Calculated properties

GGA-PBEsol predicts that LiCd2GaS4 [No. 121] has an average high-frequency dielectric constant of 5.542 and a direction-averaged n(0) of 2.354.
r2SCAN+D3(BJ) predicts that Li3Al2GaO6 [No. 8] has an average high-frequency dielectric constant of 3.026 and a direction-averaged n(0) of 1.740.
GGA-PBEsol predicts that Na5LiO6 [No. 155] has an average high-frequency dielectric constant of 2.660 and a direction-averaged n(0) of 1.631.
GGA-PBEsol gives Zn2Ge2SbP3 [C2] (remark: doubtful) an average high-frequency dielectric constant of 15.07 and a direction-averaged n(0) of 3.881.
GGA-PBEsol predicts that Fr3YLu2S6 [No. 12] has an average high-frequency dielectric constant of 5.573 and a direction-averaged n(0) of 2.361.
GGA-PBEsol predicts that Y4Cd2MgZnAs4O4 [No. 121] (remark: doubtful) has an average high-frequency dielectric constant of 10.37 and a direction-averaged n(0) of 3.220.
GGA-PBEsol predicts that CsMgBi [No. 129] (remark: doubtful) has an average high-frequency dielectric constant of 10.37 and a direction-averaged n(0) of 3.221.
GGA-PBEsol predicts that KAgCO3 [Pcca] has an average high-frequency dielectric constant of 3.598 and a direction-averaged n(0) of 1.897.
GGA-PBEsol gives ZnSc2SnN4 [No. 6] (remark: doubtful) an average high-frequency dielectric constant of 7.283 and a direction-averaged n(0) of 2.699.
GGA-PBEsol predicts that K3NaOBr2 [No. 107] (remark: doubtful) has an average high-frequency dielectric constant of 2.827 and a direction-averaged n(0) of 1.681.
GGA-PBEsol gives CdZnSi2As4 [No. 82] (remark: doubtful) an average high-frequency dielectric constant of 13.57 and a direction-averaged n(0) of 3.684.
SG4 gives BiSbSe3 [Pmn21] (remark: doubtful) an average high-frequency dielectric constant of 18.72 and a direction-averaged n(0) of 4.327.
GGA-PBEsol gives Sr2Ca3Bi2O2 [No. 115] (remark: doubtful) an average high-frequency dielectric constant of 11.63 and a direction-averaged n(0) of 3.411.
GGA-PBEsol gives RbTl2F7 [Cmmm] an average high-frequency dielectric constant of 2.914 and a direction-averaged n(0) of 1.707.
GGA-PBEsol predicts that CuAgAl2S3Te [No. 1] (remark: doubtful) has an average high-frequency dielectric constant of 7.499 and a direction-averaged n(0) of 2.738.
GGA-PBEsol predicts that CsKMg2SbAs [No. 44] (remark: doubtful) has an average high-frequency dielectric constant of 7.476 and a direction-averaged n(0) of 2.734.